First-principles data

adsorbate-free Cu (111) facet, surface Cu atom (bonded to 9 Cu, and to C of the adsorbate; 0.1 Å above the adsorbate-free surface's top heavy atom; one of 3 alike) beside reacted CdMe2 (split into CH3Cd (on Cu) and CH3 (on Cu)), surface coverage 1.14 nm⁻² by r2SCAN+rVV10 (remark: other products may be lower) -> shortest Cu-Cu bond distance 2.49 Å, maximum Cu–Cu bond length 2.55 Å, copper–carbon bond distance to the adsorbate 2.21 Å
Pca2₁ ZrO2 with 6.25% Lu on cation sites, compensated by vacancies on 1.56% of O sites, (001)-oriented film at 0% biaxial strain, single Zr30Lu2O63 special quasirandom structure, lowest unconstrained polarization-switching path found for 32 formula units by HSE06 on r2SCAN+rVV10 geometries (remark: not checked against measurements) -> energy barrier for polarization reversal 28.7 meV per formula unit
H interstitial near the amorphous Al2O3/bixbyite In2O3(001) interface, 0.9 Å into the bixbyite In2O3 from interface 1, bonded to 1 O at charge +1, bonded to 1 Al + 1 In at charge -1, Fermi level at the VBM of bixbyite In2O3, against H2 molecules by HSE (remark: one site in one model; not checked against measurements) -> defect formation energy in charge state 0 2.65 eV, defect formation energy in charge state -1 4.52 eV
the first transition state in the aqueous cleavage of the Si-Si bond of Si(OH)F-Si on an edge of a ten-atom cage cut from silicon and capped with H, as on a (100) face (a cluster model of silicon) by NH2O⁻, 3 further explicit waters, etchant at 1 mol/L, associative path; at this point: Si-O forms and H transfer by ωB97M-V/SMD//B3LYP-D4 -> Si(central)–Si(leaving) Wiberg index 0.87, partial charge on the central Si from IAO population analysis 1.16 e, charge of the departing Si atom in the intrinsic atomic orbital basis -0.03 e, Wiberg bond index of the forming Si–O bond 0.38
AsH3 adsorbed on α-cristobalite SiO2(101) with 4.9 F per nm², coverage 0.61 per nm², intact by RPBE-D3//r2SCAN+rVV10 (remark: not checked against measurements) -> adsorption energy E_ads (negative = exothermic) -0.22 eV
Pca2₁ HfO2 with 6.25% In on cation sites, compensated by vacancies on 1.56% of O sites, uniform cation-plane-crossing switching path through Pbcm (oxygen crosses), (111) film, ε_biax = +2%, one quasirandom Hf30In2O63 cell by r2SCAN+rVV10 (remark: this method missed its lab check; real films switch at far lower fields) -> intrinsic Ec from the steepest slope of the path (forward) 18.8 MV/cm, backward-switching intrinsic Ec, from the steepest gradient of the energy–polarization path 19.8 MV/cm
clean Ge(100)-p(2×2) with buckled dimers, O atom (bonded to C, and to Ge of the surface) of intact adsorbed CF3COOH, surface coverage 0.78 nm⁻² by HSE06 ΔSCF on r2SCAN+rVV10 geometries -> O 1s binding energy (referenced to the vacuum level of the adsorbate-free surface, calibrated to one measured line) 535.61 eV
cubic ruthenium monoaluminide (RuAl) [Pm-3m], randomly distributed substitutional F on Ru sites, 12% of Ru sites, equivalent to 6.1 per 100 total lattice sites by GGA-PBEsol (remark: many defects may have changed form on relaxing; not fully relaxed) -> shortest F–F distance 2.28 Å, d_min(F–Ru) 2.27 Å, d_min(F–Al) 1.75 Å, shortest Ru–Ru distance 2.58 Å, d_min(Ru–Al) 2.42 Å, shortest Al–Al distance 2.75 Å
CH3CH(CH3)NCCH3* → CH3CH(CH3)NCCH2* + H* step on the (001) face of Al/Cu-terminated η2-CuAl, indexed with b < c < a by r2SCAN+rVV10//rev-vdW-DF2 (remark: the same calculation in rev-vdW-DF2 missed its lab check) -> barrier height from the adsorbed reactant to the transition state 1.25 eV
alpha-quartz germanium(IV) oxide, defect pair of a vacant Ge site and a Hf atom occupying a Ge lattice site, charge -1, spin 1/2, about C1 symmetry, nucleus: O with 1 Ge at 1.70 Å and 1 Hf at 2.02 Å, part of the defect, 3.42 Å from the atom with the most spin by DD-PBE0 on HSE06 geometries -> ¹⁷O isotropic hyperfine coupling constant 0.03 MHz, ¹⁷O dipolar hyperfine coupling T (A∥ = a_iso + 2T) -0.21 MHz, ¹⁷O NQCC -6.58 MHz, ∫(ρ↑ − ρ↓) dV over the atom's Voronoi cell 0.000 electrons
the aqueous cleavage of the Si-O bond of SiH(GeH3)2-OH (a cluster model of SiGe) by water, 3 further explicit waters, in pure water, associative path by r2SCAN-D4/SMD//B3LYP-D4 (remark: this method missed its lab check) -> overall free-energy barrier ΔG‡ (25 °C, largest climb from the reactants or any earlier minimum) 76.9 kJ/mol, log10 of the per-bond transition state theory rate in s⁻¹ at 25 °C in pure H2O -0.7
OH-terminated amorphous InGaZnO4 (6.9 OH nm⁻²), band of the bend of OH bonded to Ga and In (mixed with the Si-O stretch of OH bonded to Si; the lower in wavenumber of 2 such; one mode per cell) at the reacting site after the step O-SiH3* + H2O → O-SiH2(OH)* + H2 (earlier: SiH3(NiPr2) binds at O-H and loses NiPr2 as HNiPr2), 1.2 nm² supercell by rev-vdW-DF2 (remark: not checked against measurements; one small patch, and a learned potential made the glass; the product may have lower forms) -> absolute IR intensity A per cell (E-field perpendicular to the surface) 0.0 km/mol
oxygen vacancy close to the Si(001)–SiO2 interface in structural model 3, 0.9 Å into the Si from interface 1, total charge 0, reaction: among the atoms of Si-Si + NH3, a step that breaks N-H and forms Si-H by HSE (remark: one path at one site in one model; a more direct path may be much lower; not checked against measurements) -> ETS relative to neutral site + NH3(g) 0.35 eV
O vacancy capturing one H in amorphous In-Mg-O (In:Mg = 5:1), average over sites by HSE (remark: a learned potential made the glass; not checked against measurements) -> lowest saddle-point energy relative to the metal-bound H state for a single hop to a hydroxyl, q = +1 1.12 eV
formation of Ir(CH2CHCH2)2* and CH2CHCH2* from Ir(CH2CHCH2)3* on the (111) facet of Ir already carrying 3.1 CH2CHCH2* per nm², 1.61 nm² surface supercell by rev-vdW-DF2 (remark: this method missed its lab check on clean surfaces' barriers) -> barrier height from the adsorbed reactant to the transition state 0.49 eV
Ru(0001), with a quarter layer of O in hcp hollows (2×2), intact adsorbed CF2, coverage 0.99 per nm² by r2SCAN on r2SCAN+rVV10 geometries (remark: at best metastable, as a reacted form is lower) -> surface work function in the presence of the adsorbate 5.47 eV
W [Im-3m], ordered alloy with S on 1 of 16 W sites, neutral W15S cell of symmetry P4mm, in tension along [100], other stresses relaxed by GGA-PBEsol (remark: the cell distorts with no load, and only one orientation of that was followed) -> tensile Cauchy stress σ at a strain of 1% 3.45 GPa, tensile Cauchy stress σ at a strain of 2.5% 8.16 GPa, tensile Cauchy stress σ at a strain of 5% 14.7 GPa, tensile Cauchy stress σ at a strain of 7.5% 19.8 GPa, tensile Cauchy stress σ at a strain of 8.8% 21.6 GPa, tensile Cauchy stress σ at a strain of 10% 22.7 GPa
beta-trisilicon tetranitride, defect pair of an O atom occupying a N lattice site and a Hf atom occupying a Si lattice site, charge 0, spin 1/2, on the N site with 3 Si at a mean 1.73 Å, about Cs symmetry, nucleus: Si with 4 N at 1.73 to 1.74 Å, 4.64 Å from the atom with the most spin by PBEsol on HSE06 geometries (remark: this charge is never the stable one; the isotropic part lacks core polarization) -> ²⁹Si a_iso -51.5 MHz, anisotropic HF interaction constant b for ²⁹Si (defined by A∥ = a + 2b) -2.59 MHz
reconstructed m-HfO2(001) (initially bare) with 5.7 per nm² of O→2 Cl substitutions, recoil ejection of HfCl from the surface, HfCl launched outward along the surface normal with 10.42 eV, all its atoms at one velocity, 2 Hf-O and 3 Hf-Cl surface bonds, Hf 2.26 Å below the highest atom, 1.06 nm² cell at 0 K, single run, the outgoing fragment being the kicked atoms with any ligands still hanging on, minus any that broke away by r2SCAN molecular dynamics (remark: may be off, as the trajectory didn't conserve energy well) -> restoring force on the departing fragment at 17.04 fs 5.33 eV/Å, restoring force on the departing fragment at 38.04 fs 7.09 eV/Å, restoring force on the departing fragment at 63.63 fs 2.47 eV/Å, restoring force on the departing fragment at 103.21 fs 2.52 eV/Å, restoring force on the departing fragment at 161.8 fs 1.30 eV/Å, restoring force on the departing fragment at 239.96 fs 2.47 eV/Å
4H-carborundum [P6_3mc], defect pair of a vacant Si site and a Cl atom occupying a C lattice site, hk configuration, Si(h) and C(k) sites, total magnetic moment 1 μ_B for q = +2 and 2 μ_B for q = +1 by r²SCAN (remark: the spin is unsure; may be a broken-symmetry spin state; such values missed their lab check) -> E_rel (q = +2, from the q = +1 geometry) 0.25 eV, dimensionless Huang–Rhys coupling constant S for the defect relaxing in charge state +2 from its charge +1 geometry 3.9, energy of the effective phonon mode at charge +2, 1D configuration coordinate for the +2/+1 transition 52 meV, E_rel (q = +1, from the q = +2 geometry) 0.25 eV, dimensionless Huang–Rhys coupling constant S for the defect relaxing in charge state +1 from its charge +2 geometry 3.9, energy of the effective phonon mode at charge +1, 1D configuration coordinate for the +2/+1 transition 52 meV
Ti–N bond cleavage in Ti(OH)3-NHTi(OH)3 (a cluster model of an oxidized titanium nitride surface) by HBr in aqueous solution, 3 additional explicit water molecules, 1 M preassociated etchant, incoming ligand binds to the metal first by r2SCAN-D4/SMD//B3LYP-D4 (remark: this method missed its lab check; rough, as its top isn't a saddle; the metal has fewer neighbors than in many solids, so may react far more easily than its film; the metal may hold too few waters; ωB97M-V's barriers on metals are below measured ones; forms with a further bridge, which can be much lower, were left out) -> overall free-energy barrier ΔG‡ (25 °C, largest climb from the reactants or any earlier minimum) 28.6 kJ/mol, base-10 logarithm of the per-bond Eyring rate in s⁻¹ at 25 °C and a pre-associated etchant concentration of 1 mol L⁻¹ 7.8
(-111)-oriented monoclinic ZrO2 after surface hydroxylation (4.5 × 10¹⁴ OH/cm² in bridging sites), C atom (bonded to 3 C) of intact adsorbed benzaldehyde, surface coverage 0.75 nm⁻² by r2SCAN ΔSCF on r2SCAN+rVV10 geometries (remark: not checked against measurements; a bond of the surface opens) -> core-level C 1s binding-energy shift (relative to C bonded to 3 C in gaseous benzaldehyde) -1.27 eV, initial-state part of the C 1s shift (relative to C bonded to 3 C in gaseous benzaldehyde) 0.03 eV, final-state (screening) part of the C 1s shift (relative to C bonded to 3 C in gaseous benzaldehyde) -1.30 eV
N vacancy with added OH near the interface of Si3N4 on the polar faces of GaN, 1.2 Å deep in a-Si3N4 on Ga-face GaN (0001), interface 1 by HISS (remark: one site in one model; the passivant doesn't stay bonded at the defect; not checked against measurements) -> binding energy with respect to a gas-phase OH radical, positive when bound, with charge q = +2 before and after 8.04 eV, binding energy with respect to a gas-phase OH radical, positive when bound, with charge q = +1 before and after 5.79 eV, binding energy with respect to a gas-phase OH radical, positive when bound, with charge q = 0 before and after 6.53 eV, OH dissociation energy to the free OH radical, Fermi level at the valence-band edge of GaN 6.44 eV, passivation energy relative to a free OH radical (positive for binding), mid-gap Fermi level in GaN 6.93 eV, Eb (positive = bound) vs. free OH radical, EF = E_CBM of GaN 5.83 eV
cubic aluminium (Al) [Fm-3m], S substituting for Al at the (111) coherent twin boundary, bulk site taken as the zero of energy by r2SCAN (VASP) (remark: not checked against measurements; a lower structure may be missing) -> site energy at 0.0 Å from the fault center (hexagonal stacking) -0.236 eV, site energy at 2.3 Å from the fault center (cubic stacking) -0.064 eV, site energy at 4.6 Å from the fault center (cubic stacking) -0.039 eV, site energy at 6.9 Å from the fault center (cubic stacking) -0.019 eV